Calculations on Au4AgTa (P4/mmm) with r2SCAN yield a ħω_p of 5.91 eV, a √⟨v_F²⟩ of 7.31 ×10⁵ m/s, a product of electrical resistivity ρ and carrier mean free path λ of 11.2 ×10⁻¹⁶ Ω m², a minimum plasma frequency of 4.67 eV, a ħω_p (max) of 6.45 eV and a ρλ along the most favorable axis of 9.33 ×10⁻¹⁶ Ω m².